First-principles data

Within DFT-r2SCAN, an O atom (bonded to 3 In; 3.11 Å from the defect) at an O vacancy with one H 2.8 Å away (charge -1; as H on metal; the missing O was bonded to 3 In; the metals nearest to the vacant site are In at 1.9 Å, In at 2.0 Å, In at 2.5 Å, In at 3.1 Å and In at 3.2 Å) in amorphous 4:2:3 indium-gallium-zinc oxide (remark: not checked against measurements; a learned potential made the glass; metals trap two of the electrons, and in HSE06 such forms are almost never as stable as charge +1; without the cell's charged background, about 0.2 eV higher per unit of positive charge; with the core hole its sign may differ) is found to have an initial-state contribution to the O 1s binding energy shift from the average over O atoms in the defect-free film of -0.35 eV and an initial-state oxygen 1s core-electron binding energy minus that of the same atom without the defect of -0.02 eV. An O atom (bonded to 2 In and 1 Zn; 3.28 Å from the defect) at an O vacancy (charge 0; the missing O was bonded to 2 In and 2 Zn; nearest metals Zn at 1.7 Å, In at 1.8 Å, In at 2.1 Å, Zn at 2.3 Å and Zn at 3.0 Å) in amorphous ternary oxide containing indium and zinc in a mole ratio of 1 to 1 was studied in DFT-r2SCAN (remark: not checked against measurements; a learned potential made the glass; with the core hole its sign may differ), where its initial-state contribution to the O 1s binding energy shift from the average over O atoms in the defect-free film equals -0.21 eV and its initial-state oxygen 1s core-electron binding energy minus that of the same atom without the defect equals -0.07 eV. Within DFT-r2SCAN, an O atom (bonded to 1 Ga and 3 Zn; 3.41 Å from the defect) at an O vacancy (charge +2; the missing O was bonded to 3 Zn; nearest metals Zn at 2.1 Å, Zn at 2.7 Å, Zn at 2.7 Å, Ga at 3.2 Å and Zn at 3.3 Å) in amorphous ternary oxide containing gallium and zinc in a mole ratio of 1 to 2 (remark: not checked against measurements; a learned potential made the glass; includes a lasting rearrangement of the glass; without the cell's charged background, about 0.2 eV higher per unit of positive charge; with the core hole its sign may differ) is found to have an initial-state contribution to the O 1s binding energy shift from the average over O atoms in the defect-free film of 0.17 eV and an initial-state oxygen 1s core-electron binding energy minus that of the same atom without the defect of -0.13 eV. An O atom (bonded to 1 Ga and 3 Zn; 3.03 Å from the defect) at an O vacancy (charge +2; the missing O was bonded to 2 Ga and 1 Zn; nearest metals Zn at 1.8 Å, Ga at 2.0 Å, Ga at 2.4 Å, Ga at 3.0 Å and Zn at 3.2 Å) in amorphous ternary oxide containing gallium and zinc in a mole ratio of 1 to 1 was studied in DFT-r2SCAN (remark: not checked against measurements; a learned potential made the glass; without the cell's charged background, about 0.2 eV higher per unit of positive charge; with the core hole its sign may differ), where its initial-state contribution to the O 1s binding energy shift from the average over O atoms in the defect-free film equals 0.39 eV and its initial-state oxygen 1s core-electron binding energy minus that of the same atom without the defect equals 0.09 eV. Within DFT-r2SCAN, an O atom (bonded to 3 Ga; 2.52 Å from the defect) at an O vacancy with one H 3.0 Å away (charge -1; as H on metal; the missing O was bonded to 3 Ga; the metals nearest to the vacant site are Ga at 1.4 Å, Ga at 1.7 Å, Ga at 2.2 Å, Ga at 3.5 Å and Ga at 3.5 Å) in amorphous In-Ga oxide (In:Ga = 1:5) (remark: not checked against measurements; a learned potential made the glass; metals trap two of the electrons, and in HSE06 such forms are almost never as stable as charge +1; includes a lasting rearrangement of the glass; without the cell's charged background, about 0.2 eV higher per unit of positive charge; with the core hole its sign may differ) is found to have an initial-state contribution to the O 1s binding energy shift from the average over O atoms in the defect-free film of 0.60 eV and an initial-state oxygen 1s core-electron binding energy minus that of the same atom without the defect of -0.08 eV. An O atom (bonded to 1 In and 3 Zn; 2.63 Å from the defect) at interstitial H (charge -1; as H on metal; nearest metals In at 1.8 Å, In at 2.0 Å, Zn at 2.5 Å, Zn at 2.7 Å and In at 2.9 Å) in amorphous 5:1:3 indium-gallium-zinc oxide was studied in DFT-r2SCAN (remark: not checked against measurements; a learned potential made the glass; usually not the lowest form at this charge; without the cell's charged background, about 0.2 eV higher per unit of positive charge; with the core hole its sign may differ), where its initial-state contribution to the O 1s binding energy shift from the average over O atoms in the defect-free film equals -0.35 eV and its initial-state oxygen 1s core-electron binding energy minus that of the same atom without the defect equals -0.19 eV. Within DFT-r2SCAN, an O atom (bonded to 2 In and 1 Ga; to 3 In and 1 Ga without the defect; 3.78 Å from the defect) at an O vacancy with one H 4.3 Å away (charge -1; as H on metal; the missing O was bonded to 2 In and 1 Ga; the metals nearest to the vacant site are In at 1.8 Å, In at 2.0 Å, In at 2.2 Å, In at 2.3 Å and In at 3.8 Å) in amorphous ternary oxide containing indium and gallium in a mole ratio of 2 to 1 (remark: not checked against measurements; a learned potential made the glass; it may ionize in a larger cell; metals trap two of the electrons, and in HSE06 such forms are almost never as stable as charge +1; without the cell's charged background, about 0.2 eV higher per unit of positive charge; with the core hole its sign may differ) is found to have an initial-state contribution to the O 1s binding energy shift from the average over O atoms in the defect-free film of 0.16 eV and an initial-state oxygen 1s core-electron binding energy minus that of the same atom without the defect of -0.43 eV. An O atom (neighbours Ga at 1.87 Å (which has 4 O), Zn at 2.06 Å (5 O), In at 2.15 Å (4 O), Zn at 2.34 Å (3 O); 2.36 Å from the defect) at an O vacancy with one H 2.9 Å away (charge -1; as H on metal; the missing O was bonded to 2 In and 2 Ga; the metals nearest to the vacant site are Zn at 0.9 Å, In at 2.2 Å, In at 2.4 Å, Ga at 2.6 Å and Zn at 3.4 Å) in amorphous 2:3:1 indium-gallium-zinc oxide was studied in DFT-r2SCAN (remark: not checked against measurements; a learned potential made the glass; metals trap two of the electrons, and in HSE06 such forms are almost never as stable as charge +1; without the cell's charged background, about 0.2 eV higher per unit of positive charge; with the core hole its sign may differ), where its initial-state contribution to the O 1s binding energy shift from the average over O atoms in the defect-free film equals 0.50 eV and its initial-state oxygen 1s core-electron binding energy minus that of the same atom without the defect equals 0.84 eV. An O atom (bonded to 1 In and 3 Zn; 3.65 Å from the defect) at interstitial H (charge -1; as H on metal; nearest metals Zn at 1.7 Å, In at 1.8 Å, Zn at 2.7 Å, Zn at 2.8 Å and Zn at 3.0 Å) in amorphous In-Ga-Zn oxide (In:Ga:Zn = 2:1:3) was studied in DFT-r2SCAN (remark: not checked against measurements; a learned potential made the glass; usually not the lowest form at this charge; includes a lasting rearrangement of the glass; without the cell's charged background, about 0.2 eV higher per unit of positive charge; with the core hole its sign may differ), where its initial-state contribution to the O 1s binding energy shift from the average over O atoms in the defect-free film equals 0.17 eV and its initial-state oxygen 1s core-electron binding energy minus that of the same atom without the defect equals 0.01 eV. An O atom (bonded to 3 In and 1 Ga; 2.93 Å from the defect) at interstitial H (charge -1; as a hydroxyl; nearest metals In at 2.4 Å, In at 2.6 Å, In at 2.8 Å, In at 2.8 Å and In at 3.5 Å) in amorphous In-Ga oxide (In:Ga = 3:1) was studied in DFT-r2SCAN (remark: not checked against measurements; a learned potential made the glass; it may ionize in a larger cell; metals trap two of the electrons, and in HSE06 such forms are almost never as stable as charge +1; includes a lasting rearrangement of the glass; without the cell's charged background, about 0.2 eV higher per unit of positive charge; with the core hole its sign may differ), where its initial-state contribution to the O 1s binding energy shift from the average over O atoms in the defect-free film equals -0.17 eV and its initial-state oxygen 1s core-electron binding energy minus that of the same atom without the defect equals -0.62 eV. Within DFT-r2SCAN, an O atom (bonded to 2 In and 1 Ga; 3.81 Å from the defect) at interstitial H (charge -1; as H on metal; nearest metals Ga at 1.5 Å, Ga at 2.6 Å, Ga at 2.9 Å, In at 2.9 Å and Ga at 3.0 Å) in amorphous ternary oxide containing indium and gallium in a mole ratio of 1 to 1 (remark: not checked against measurements; a learned potential made the glass; usually not the lowest form at this charge; includes a lasting rearrangement of the glass; without the cell's charged background, about 0.2 eV higher per unit of positive charge; with the core hole its sign may differ) is found to have an initial-state contribution to the O 1s binding energy shift from the average over O atoms in the defect-free film of -0.72 eV and an initial-state oxygen 1s core-electron binding energy minus that of the same atom without the defect of -0.48 eV. An O vacancy holding one H (charge -1; with two electrons trapped on metals) in amorphous 1:3:2 indium-gallium-zinc oxide was studied in DFT-r2SCAN (remark: not checked against measurements; a learned potential made the glass; without the cell's charged background, about 0.2 eV higher per unit of positive charge; with the core hole its sign may differ; some sites may ionize in a larger cell; some sites aren't minima in HSE06; some sites include a lasting rearrangement of the glass; most sites are probably less stable than at charge +1), where its mean of 26 per-site averages of the initial-state O 1s XPS binding energy shift for oxygen within 4 Å of the defect, with respect to the same atoms in its absence equals -0.11 eV, its initial-state O 1s BE shift (avg. over O within 4 Å of the defect vs. same atoms without it, min. of 26 sites) equals -0.38 eV and its maximum over 26 defect sites of the mean initial-state O 1s core-level binding-energy shift of O atoms within 4 Å of the defect, relative to the same atoms without the defect equals 0.09 eV. Within DFT-r2SCAN, an O atom (bonded to 3 In and 1 Zn; 3.82 Å from the defect) at an O vacancy holding one H (charge -1; as H on metal; the missing O was bonded to 1 In and 3 Zn; nearest metals Zn at 1.9 Å, Zn at 2.1 Å, Zn at 2.1 Å, In at 2.2 Å and Zn at 3.1 Å) in amorphous ternary oxide containing indium and zinc in a mole ratio of 1 to 3 (remark: not checked against measurements; a learned potential made the glass; it may ionize in a larger cell; metals trap two of the electrons, and in HSE06 such forms are almost never as stable as charge +1; without the cell's charged background, about 0.2 eV higher per unit of positive charge; with the core hole its sign may differ) is found to have an initial-state contribution to the O 1s binding energy shift from the average over O atoms in the defect-free film of 0.09 eV and an initial-state oxygen 1s core-electron binding energy minus that of the same atom without the defect of -0.21 eV. An O atom (bonded to 1 In and 2 Zn; 2.79 Å from the defect) at interstitial H (charge +1; as a hydroxyl; nearest metals Ga at 2.3 Å, Zn at 2.4 Å, Zn at 2.5 Å, Zn at 2.5 Å and Ga at 2.9 Å) in InGaZnO4 in a low-density amorphous state at 5.53 g/cm³ was studied in DFT-r2SCAN (remark: not checked against measurements; a learned potential made the glass; without the cell's charged background, about 0.2 eV higher per unit of positive charge; with the core hole its sign may differ), where its initial-state contribution to the O 1s binding energy shift from the average over O atoms in the defect-free film equals -0.11 eV and its initial-state oxygen 1s core-electron binding energy minus that of the same atom without the defect equals 0.60 eV. Within DFT-r2SCAN, an O atom (bonded to 2 In and 1 Zn; 3.10 Å from the defect) at an O vacancy holding one H (charge +1; as H on metal; the missing O was bonded to 2 In and 2 Zn; nearest metals Zn at 1.9 Å, In at 2.2 Å, In at 2.4 Å, Zn at 2.7 Å and Zn at 3.6 Å) in amorphous ternary oxide containing indium and zinc in a mole ratio of 1 to 5 (remark: not checked against measurements; a learned potential made the glass; without the cell's charged background, about 0.2 eV higher per unit of positive charge; with the core hole its sign may differ) is found to have an initial-state contribution to the O 1s binding energy shift from the average over O atoms in the defect-free film of -0.31 eV and an initial-state oxygen 1s core-electron binding energy minus that of the same atom without the defect of 0.16 eV. Within DFT-r2SCAN, an O atom (bonded to 3 In; 3.78 Å from the defect) at an O vacancy holding two H (charge +2; as one H on metal and a hydroxyl; the missing O was bonded to 2 In, 1 Ga and 1 Zn; nearest metals Zn at 1.8 Å, Ga at 1.9 Å, In at 2.8 Å, In at 2.8 Å and In at 3.2 Å) in amorphous 3:2:1 indium-gallium-zinc oxide (remark: not checked against measurements; a learned potential made the glass; without the cell's charged background, about 0.2 eV higher per unit of positive charge; with the core hole its sign may differ) is found to have an initial-state contribution to the O 1s binding energy shift from the average over O atoms in the defect-free film of 0.20 eV and an initial-state oxygen 1s core-electron binding energy minus that of the same atom without the defect of 0.26 eV.